## P42/nmc-phase ZrO2 with 6.25% Y and 6.25% Ga cation substitution, compensated by vacancies on 3.12% of the O sites, stress-free, one quasi-random Zr28Y2Ga2O62 cell
PBEsol results
remark: not checked against measurements
calculated band gap (counting any defect levels): 3.90 eV

## Gd,Ga-codoped polar orthorhombic (Pca2_1) ZrO2 with Gd on 3.12% and Ga on 3.12% of the cation sites and compensating vacancies on 1.56% of the O sites, stress-free, one quasi-random Zr30GdGaO63 cell, uniform polarization reversal through the tetragonal structure
HSE06 on r2SCAN+rVV10 geometries results
remark: 4f levels left out
calculated band gap (at the transition state): 5.33 eV

## Ce-doped t-ZrO2 (P42/nmc, 6.25% Ce on cation sites), stress-free, one quasi-random Zr30Ce2O64 cell
r2SCAN results
remark: not checked against measurements
calculated band gap (counting any defect levels): 2.69 eV

## layered hexagonal GaN doped with 16.7 cat% B, held flat, clamped to the wurtzite phase's (0001) plane at -2% biaxial strain, one quasi-random Ga40B8N48 cell
HSE06 on r2SCAN+rVV10 geometries results
remark: this method missed its lab check
calculated band gap (counting any defect levels): 3.34 eV

## wurtzite-structure AlN with 16.7% of its cation sites occupied by Ga, stress-free, one quasi-random Al40Ga8N48 cell
LDA results
remark: the same calculation in HSE06 missed its lab check
calculated band gap (counting any defect levels): 3.96 eV

## P21/c HfO2 with 6.25% of the cations replaced by Eu, charge-balanced by O vacancies at 1.56% site concentration, stress-free, one quasi-random Hf30Eu2O63 cell
HSE06 results
remark: not checked against measurements; 4f levels left out
calculated band gap (counting any defect levels): 5.52 eV

## polar Pca2₁ phase of Hf0.5Zr0.5O2 with 18.8 cat.% Ce, stress-free, one quasi-random Hf13Zr13Ce6O64 cell
LDA results
remark: not checked against measurements
calculated band gap (counting any defect levels): 2.02 eV

## P21/c Hf0.5Zr0.5O2 with 6.25% of the cations replaced by Al, charge-balanced by O vacancies at 1.56% site concentration, clamped to the polar phase's (111) plane at -2% biaxial strain, in its own lowest orientation, one quasi-random Hf15Zr15Al2O63 cell
PBEsol results
remark: not checked against measurements; the monoclinic phase is strongly distorted
calculated band gap (counting any defect levels): 3.95 eV

## antipolar o-Hf0.5Zr0.5O2 (Pbca) with 6.25% La cation substitution compensated by 1.56% vacancies on the O sublattice, clamped to the polar phase's (111) plane at -2% biaxial strain, in its own lowest orientation, one quasi-random Hf15Zr15La2O63 cell
PBEsol results
remark: not checked against measurements
calculated band gap (counting any defect levels): 3.50 eV

## 180° domain wall on (100) in polar orthorhombic (Pca21) ZrO2, with the tetragonal pattern kept and the polar layers in register, strained across the polar axis by -1.5% along a and 0% along b
r2SCAN+rVV10 results
remark: not checked against measurements
calculated band gap (of a single domain, on the supercell's k-mesh): 4.42 eV
calculated band gap (with the walls, on the supercell's k-mesh): 4.28 eV
valence band edge relative to a single domain's: 0.03 eV
conduction band edge relative to a single domain's: -0.11 eV

## anatase TiO2 co-doped with 1 Sc and 1 V on Ti sites per 16 formula units, lowest arrangement found, stress-free, space group P1
LDA results
remark: not checked against measurements
calculated band gap: 1.95 eV

## indium- and lanthanum-codoped wurtzite AlN, with 4.17% and 4.17% of cation sites occupied, respectively, stress-free, one quasi-random Al44In2La2N48 cell
r2SCAN+rVV10 results
remark: the same calculation in HSE06 missed its lab check
calculated band gap (counting any defect levels): 3.53 eV

## Gd-doped zinc-blende GaN (33.3% of cations replaced), stress-free, one quasi-random Ga32Gd16N48 cell
HSE06 on r2SCAN+rVV10 geometries results
remark: this method missed its lab check; 4f levels left out
calculated band gap (counting any defect levels): 2.87 eV

## rutile TiO2/GeO2 (100) superlattice, 3 and 3 cation planes in turn, stress-free, space group P2/m
PBEsol results
remark: not checked against measurements
calculated band gap: 1.59 eV

## tetragonal (P42/nmc) ZrO2 with Lu on 6.25% of the cation sites and compensating vacancies on 1.56% of the O sites, stress-free, one quasi-random Zr30Lu2O63 cell
HSE06 on r2SCAN+rVV10 geometries results
remark: not checked against measurements
calculated band gap (counting any defect levels): 5.58 eV

## rutile-structured TiO2, (110) film strained 25% of the way to the lattice of RhO2, space group Ima2
DD-PBE0 on r2SCAN+rVV10 geometries results
remark: not checked against measurements; its symmetry isn't settled
calculated band gap: 2.98 eV

## P42/nmc tetragonal modification of Hf0.5Zr0.5O2, clamped to the polar phase's (101) plane at -1% biaxial strain, in its own lowest orientation, one quasi-random Hf16Zr16O64 cell
PBEsol results
remark: not checked against measurements
calculated band gap: 4.23 eV

## rs-AlN with 20.8 cation% B, stress-free, one quasi-random Al38B10N48 cell
HSE06 on r2SCAN+rVV10 geometries results
remark: this method missed its lab check
calculated band gap (counting any defect levels): 4.28 eV

## SrSnO3 in its perovskite form, (001) film at -2% biaxial strain, space group P21/m
HSE06 on r2SCAN+rVV10 geometries results
remark: not checked against measurements
calculated band gap: 3.86 eV

## Y,Ce-codoped polar orthorhombic (Pca2_1) HfO2 with Y on 12.5% and Ce on 6.25% of the cation sites and compensating vacancies on 3.12% of the O sites, stress-free, one quasi-random Hf26Y4Ce2O62 cell, uniform polarization reversal with oxygen crossing the cation planes, through Pbcm
HSE06 on r2SCAN+rVV10 geometries results
remark: the polar phase is strongly distorted
calculated band gap (at the transition state): 3.49 eV

## cubic zinc-blende Al0.67Sc0.33N with Ti substituted on 12.5% of the cation sites and 4.17% of the cation sites left vacant for charge compensation, stress-free, one quasi-random Al24Sc16Ti6N48 cell
r2SCAN+rVV10 results
remark: the same calculation in HSE06 missed its lab check
calculated band gap (counting any defect levels): 1.65 eV

## MgO:Be (rock salt, 1 Be_Mg in 16 f.u.), (111) film clamped to the lattice of VN, space group Cm
r2SCAN+rVV10 results
remark: not checked against measurements
calculated band gap: 5.80 eV

## (Al + F)-doped rutile TiO2 (8-f.u. cell, 1 Ti replaced with Al, 1 O replaced with F), lowest arrangement found, (101) film clamped to the lattice of SnO2, space group P1
DD-PBE0 on r2SCAN+rVV10 geometries results
remark: not checked against measurements; for one orientation of the dopants
calculated band gap: 3.73 eV

## wurtzite-structure ZnO with 50% of its cation sites occupied by Mg, (0001) film at -3% biaxial strain, one quasi-random Zn24Mg24O48 cell, lowest unconstrained path found for polarization reversal in 48 formula units
HSE06 on r2SCAN+rVV10 geometries results
calculated band gap (at the transition state): 3.69 eV